First-principles data

We ran MACE-MPA-0 (machine-learned potential) on Mg3CdO4 in Imm2 and found that its bulk modulus K is 107 GPa.
We ran vdW-DF-C09 on K2NaLiSSe in Pmm2 and found that its bulk modulus K is 27 GPa.
When Be2CuAlS4 in I-42m is calculated with PET-MAD-S 1.6 (machine-learned potential), the bulk modulus K is 88 GPa.
We ran DFT-PBEsol on NiAl7 in Fm-3m and found that its bulk modulus K is 103 GPa.
When SiSnO4 in P21/c is calculated with DFT-r2SCAN, the bulk modulus K is 243 GPa.
We ran DFT-PBEsol on LuCN2F in Cmcm and found that its bulk modulus K is 97 GPa.
When In6AlP5As2 in R3m is calculated with PET-OMat-S (machine-learned potential), the bulk modulus K is 58 GPa.
We ran PET-MAD-S 1.6 (machine-learned potential) on FrK3Cl4 in Cmmm and found that its bulk modulus K is 17 GPa.
We ran rVV10 on Sn2TaSe4Te2 in P3m1 and found that its bulk modulus K is 34 GPa.
When RbCu2AgTeSe in Cm is calculated with MACE-MPA-0 (machine-learned potential), the bulk modulus K is 14 GPa.
When Ba2ZnAsSb in P21/m is calculated with MACE-MPA-0 (machine-learned potential), the bulk modulus K is 28 GPa.
When wurtzite MgTe is calculated with PET-OMAD-S (machine-learned potential), the bulk modulus K is 36 GPa.
When TaW2N3 in P4/mmm is calculated with DFT-PBEsol, the bulk modulus K is 348 GPa.
We ran DFT-PBEsol on InGa4P4Sb in R3m and found that its bulk modulus K is 71 GPa.
We ran DFT-r2SCAN on Sn4Ge7C in P3m1 and found that its bulk modulus K is 59 GPa.
When Mo3Ru2Cu in P4/mmm is calculated with DFT-PBEsol, the bulk modulus K is 266 GPa.
We ran DFT-PBEsol on V5Ga in Cmmm and found that its bulk modulus K is 185 GPa.
We ran DFT-PBEsol on CoCuAl2 in P4/mmm and found that its bulk modulus K is 162 GPa.
We ran DFT-PBEsol on Sr3Li in Pm-3m and found that its bulk modulus K is 12 GPa.
We ran DFT-PBEsol on BaZnF5 in C2/c and found that its bulk modulus K is 49 GPa.
We ran PET-MAD-S 1.6 (machine-learned potential) on Rb2ZnGeSe4 in I-42m and found that its bulk modulus K is 25 GPa.
When GaB3P4 in Cm is calculated with DFT-PBEsol, the bulk modulus K is 137 GPa.
We ran PET-OMAD-S (machine-learned potential) on TaRuRhAl in I-4m2 and found that its bulk modulus K is 231 GPa.
We ran DFT-HSE06 on Ni3PdTl8 in Pm-3m and found that its bulk modulus K is 60 GPa.